DFT results

When Fe substituting for Zn in stannite Cu2ZnGeSe4 (I-42m) (1 in 4) is calculated with GGA-PBEsol (remark: doubtful: the moment doesn't fit the electron count, so bands are partly filled on this k-mesh), the calculated highest occupied to lowest unoccupied eigenvalue gap is 0.000 eV. When a Ga-on-Ru substitution (Ga$_\text{Ru}$) in TiSi2-type RuAl$_{2}$ (1 out of 8) is calculated with MS0, the calculated highest occupied to lowest unoccupied eigenvalue gap is 0.000 eV. When a Mn-on-Cu substitution (Mn$_\text{Cu}$) in CuAsSe$_{2}$ (Pnma) (with 25% manganese) is calculated with r²SCAN+D3(BJ) (remark: doubtful: the moment doesn't fit the electron count, so bands are partly filled on this k-mesh), the calculated highest occupied to lowest unoccupied eigenvalue gap is 0.000 eV. When an In-on-Bi substitution (In$_\text{Bi}$) (6-fold site) in laitakarite (Bi$_{4}$Se$_{3}$) (R-3m) (1 out of 16) is calculated with HSE06+D3(BJ), the calculated highest occupied to lowest unoccupied eigenvalue gap is 0.029 eV. When Ra$_{3}$Mg$_{2}$Sb$_{4}$ (C2/m) is calculated with HSE, the calculated highest occupied to lowest unoccupied eigenvalue gap is 0.124 eV. When a neutral F interstitial in NaHgBiF6 (P3) (27-atom cell) is calculated with optB88-vdW, the calculated highest occupied to lowest unoccupied eigenvalue gap is 0.633 eV. When a C-on-N substitution (C$_\text{N}$) in Ga$_{3}$AlN$_{3}$P (R3m) (1 out of 12) is calculated with r²SCAN+D4, the calculated highest occupied to lowest unoccupied eigenvalue gap is 0.193 eV. We ran HSE on a neutral vacant Si site (Va$_\text{Si}$) (site 3 of 6) in ordered Si$_{0.5}$Sn$_{0.5}$ (Pmm2) (24-atom supercell) and found that its calculated highest occupied to lowest unoccupied eigenvalue gap is 0.000 eV. We ran BEEF-vdW on a Te-on-Sb substitution (Te$_\text{Sb}$) in In$_{6}$P$_{2}$As$_{3}$Sb (P-4m2) (1 out of 4) and found that its calculated highest occupied to lowest unoccupied eigenvalue gap is 0.000 eV. When an Au-on-Cu substitution (Au$_\text{Cu}$) in Ag$_{3}$CuF$_{8}$ (R-3m) (1 out of 4) is calculated with r²SCAN+rVV10, the calculated highest occupied to lowest unoccupied eigenvalue gap is 0.000 eV. When a Pb-on-Ti substitution (Pb$_\text{Ti}$) (site 2 of 2) in Th2S3-type Ti$_{2}$O$_{3}$ (1 out of 16) is calculated with GGA-PBEsol, the calculated highest occupied to lowest unoccupied eigenvalue gap is 0.000 eV. We ran HSE on Ni substituting for Al in AlN (F-43m) (1 in 27) and found that its calculated highest occupied to lowest unoccupied eigenvalue gap is 2.686 eV, its cell spin magnetic moment is 3 Bohr magnetons and its maximum local spin moment is 1.880 Bohr magnetons. When neutral interstitial I (I$_\text{i}$) in NbVI$_{6}$ (P-31m) (24-atom supercell) is calculated with r²SCAN+D3(BJ) (remark: doubtful: the moment doesn't fit the electron count, so bands are partly filled on this k-mesh), the calculated highest occupied to lowest unoccupied eigenvalue gap is 0.000 eV. We ran mBEEF on a neutral Li interstitial (Li$_\text{i}$) in GaAl$_{6}$BN$_{8}$ (F-43m) (32-atom supercell) and found that its calculated highest occupied to lowest unoccupied eigenvalue gap is 0.000 eV. When Ga$_{3}$Al$_{2}$N$_{2}$P$_{3}$ (I-4m2) is calculated with MS-B86bl, the calculated highest occupied to lowest unoccupied eigenvalue gap is 0.165 eV. When Mg substituting for Sn (next to 4 Ge) in Si3Ge2Sn (Cm) (1 in 6) is calculated with r²SCAN, the calculated highest occupied to lowest unoccupied eigenvalue gap is 0.000 eV. We ran HSE on a Br-on-S substitution (Br$_\text{S}$) (site 2 of 3) in BeY$_{3}$CrS$_{7}$ (P6$_{3}$) (1 out of 14) (remark: not the ground state) and found that its calculated highest occupied to lowest unoccupied eigenvalue gap is 1.689 eV, its cell spin magnetic moment is 7 Bohr magnetons and its maximum local spin moment is 3.499 Bohr magnetons. We ran TM on SnGe$_{11}$ (P31m) and found that its calculated highest occupied to lowest unoccupied eigenvalue gap is 0.000 eV. We ran MS2 on an In-on-Cd substitution (In$_\text{Cd}$) (site 2 of 2) in Cd$_{2}$HgS$_{3}$ (P3m1) (with 25% indium) and found that its calculated highest occupied to lowest unoccupied eigenvalue gap is 0.000 eV. We ran HSE on Ti substituting for Si in hexagonal WSi2 (P6222) (1 in 18) and found that its calculated highest occupied to lowest unoccupied eigenvalue gap is 0.089 eV. We ran DSH on Rb substituting for Ba in BaLa2S4 (I-42d) (1 in 4) and found that its calculated highest occupied to lowest unoccupied eigenvalue gap is 0.000 eV, its cell spin magnetic moment is 1 Bohr magnetons and its maximum local spin moment is 0.132 Bohr magnetons. We ran optB88-vdW on an As-on-S substitution (As$_\text{S}$) (site 1 of 2) in AuAgS$_{4}$ (P2/c) (1 out of 16) and found that its calculated highest occupied to lowest unoccupied eigenvalue gap is 0.000 eV. When a P-on-Te substitution (P$_\text{Te}$) (next to 4 Zn) in HgZn$_{2}$S$_{2}$Te (P3m1) (1 out of 8) is calculated with GGA-PBEsol, the calculated highest occupied to lowest unoccupied eigenvalue gap is 0.000 eV. When a Sb-on-Te substitution (Sb$_\text{Te}$) in Rb$_{2}$Cu$_{2}$HfTe$_{4}$ (C222) (1 out of 16) is calculated with ωB97X, the calculated highest occupied to lowest unoccupied eigenvalue gap is 5.045 eV, the cell spin magnetic moment is 1 Bohr magnetons and the maximum local spin moment is 0.406 Bohr magnetons. We ran WC on Bi substituting for Te in CaScCuS2Te (Cmcm) (1 in 6) and found that its calculated highest occupied to lowest unoccupied eigenvalue gap is 0.000 eV. We ran GGA-PBEsol on CsRb$_{3}$K$_{2}$As$_{2}$ (P3m1) and found that its calculated highest occupied to lowest unoccupied eigenvalue gap is 0.000 eV. We ran GGA-PBEsol on Sn substituting for V in NaCaVO4 (Cmcm) (1 in 4) and found that its calculated highest occupied to lowest unoccupied eigenvalue gap is 0.000 eV. When neutral interstitial F (F$_\text{i}$) in InCdGaF$_{6}$ (P312) (27-atom supercell) is calculated with DD-RSH-CAM, the calculated highest occupied to lowest unoccupied eigenvalue gap is 3.558 eV, the cell spin magnetic moment is 1 Bohr magnetons and the maximum local spin moment is 0.241 Bohr magnetons. When Cs$_{7}$Fe$_{4}$F$_{15}$ (P2$_{1}$/c) is calculated with HSE, the calculated highest occupied to lowest unoccupied eigenvalue gap is 3.228 eV and the maximum local spin moment is 3.567 Bohr magnetons. We ran Hartree-Fock on a neutral S-on-Ga antisite (site 1 of 2) in In2GaSe2S (P3m1) (36-atom cell) and found that its calculated highest occupied to lowest unoccupied eigenvalue gap is 6.557 eV. We ran HSE on La2CoNiO6 (R-3) and found that its calculated highest occupied to lowest unoccupied eigenvalue gap is 0.000 eV and its maximum local spin moment is 1.268 Bohr magnetons. We ran GGA-PBEsol on a Pb-on-Ir substitution (Pb$_\text{Ir}$) in Cs$_{2}$KIrF$_{6}$ (Fm-3m) (1 out of 4) and found that its calculated highest occupied to lowest unoccupied eigenvalue gap is 0.000 eV.